First-principles data

1. Mn2(SO4)(OH)2 (C2/c): r²SCAN+U maximum spin moment within an atomic sphere 4.21 μB, energy of the lowest competing magnetic order relative to the lowest altermagnetic order -1.1 meV per magnetic atom
2. orthorhombic OsSr$_{3}$N$_{3}$ (Cmcm, #63): r²SCAN maximum spin moment within an atomic sphere 0.28 μB